| Formula | Space group | System | Method | Remark | Result |
|---|---|---|---|---|---|
| wurtzite AlN with Mg on 16.7% of the cation sites and Ta on 8.33% of the cation sites | - | stress-free, one quasi-random Al36Mg8Ta4N48 cell | DFT (r2SCAN) | - | static permittivity perpendicular to c (at fixed strain) 8.51; static permittivity along c (at fixed strain) 10.34 |
| gas-phase dissociation ZnCl(acac) → Zn(acac) + Cl | - | acac: acetylacetonato | PBE0-D3(BJ)//ωB97X-D3(BJ) | not checked against measurements | bond dissociation energy at 0 K 4.54 eV |
| NH3 adsorbed on the Mo(110) surface precovered with 7.1 × 10^14 F atoms/cm² | - | slab area 1.12 × 10⁻¹⁴ cm² per cell | rev-vdW-DF2 | - | net Bader charge on the adsorbate 0.16 e; work function change on adsorption -0.78 eV; highest harmonic wavenumber of the adsorbate 3424 cm-1 |
| CoAl | Pm-3m | free-standing 1.26 nm diameter [111] nanowire, 54 atoms per repeat, as Al27Co27 | DFT (PBEsol) | - | mean change in bond length on relaxing from the ideal cut -0.6 %; largest distance between nuclei across the wire 11.4 Å |